We ran rev-vdW-DF2 on the AlF3/Pt(111) adsorption system and found that its shortest interfacial Al–Pt bond, adsorbate Al to surface Pt is 2.54 angstrom and its longest Al–F bond in the adsorbed species is 1.71 angstrom.